the F/Si$_6$/CH3 stack (−2.5% strain, 1.2E13 electrons/cm²) was studied in Quantum ESPRESSO (PBE, charged gate), where its Stark shift of E$_g$ equals -23 meV, its V$_g$ equals -0.367 V and its capacitance equivalent thickness equals 1.88 nm.
H|Ge2Si2|CN at −1% strain with 14.5×10¹² holes per cm² was studied in our DFT code (LDA, rigid bands), where its Stark shift of E$_g$ equals 104 meV.
the H–Si$_2$Ge$_4$–H film strained by −1.5% at a sheet hole density of 8 × 10¹² cm⁻² was studied in VASP (PBE, rigid bands), where its Stark shift of E$_g$ equals -182 meV.
2% tensile-strained Cl–Si$_2$–CN with a sheet hole concentration of 2.0×10¹³ cm⁻² was studied in our DFT code (LDA, rigid bands), where its Stark shift of E$_g$ equals 3 meV, its V$_g$ equals -2.86 V and its capacitance equivalent thickness equals 1.52 nm.
a 1.2% tensile-strained H/Si$_3$/H slab at a sheet electron concentration of 15×10¹² cm⁻² was studied in our DFT code (LDA, rigid bands), where its Stark shift of E$_g$ equals -13 meV.
Within our DFT code (LDA, rigid bands), CN|Ge1Si2|H at +1.5% strain with 6×10¹² holes per cm² is found to have a Stark shift of E$_g$ of 83 meV.
Within our DFT code (LDA, rigid bands), Br|Ge3Si2|Br at −1.5% strain with 12×10¹² electrons per cm² is found to have a Stark shift of E$_g$ of 162 meV and a capacitance equivalent thickness of 1.51 nm.
Within r2SCAN meta-GGA, H|Ge3|H at +2.8% strain with 16×10¹² holes per cm² is found to have a Stark shift of E$_g$ of -17 meV and a V$_g$ of -1.48 V.